Computed values

| Compound | Space group | Case | Theory | Computed band gap [eV] |
|---|---|---|---|---|
| Zn₃Cd₂Mg₃O₈ | Cm | at 3 gigapascals | HSE06@PBE | 2.07 |